[rev-vdW-DF2] the reaction RuOF4* + Si* → RuOF3* + SiF* on Ru(0001) precovered with 11.8 Si per nm², 1.02 nm² cell (remark: this method missed its lab check on clean surfaces' barriers; the layer has a lower arrangement that the search missed; the barrier may be too high, as the path starts above the reactants' lowest state; the surface itself rearranges; the layer rearranges into a higher form than its reference, and a lower one may exist; only an estimate, as no saddle converged): energy of the transition state less that on the clean surface, both relative to the gas = -0.69 eV
[optB88-vdW//rev-vdW-DF2] RhCl(PF3)2(a) → RhCl(PF3)(a) + PF3(a) on boron-precovered rhodium (111) at 23.5 B nm⁻², 1.57 nm² of surface per periodic cell (remark: the same calculation in rev-vdW-DF2 missed its lab check on clean surfaces' barriers; the layer has a lower arrangement that the search missed; the barrier may be far too high, as the path may not begin at the reactant's lowest pose; the surface itself rearranges; the search may have missed a lower arrangement of the layer; the clean surface's value is doubtful): energy of the transition state less that on the clean surface, both relative to the gas = 0.10 eV